Computed values

We ran r2SCAN+rVV10 on CF3C2H4SH adsorbed on pristine Mo(110) (1.12 nm² supercell) and found that its closest approach of the molecule's S to any surface Mo atom is 2.43 Å and its net molecular charge in the adsorbed state (Bader partitioning) is -0.24 e.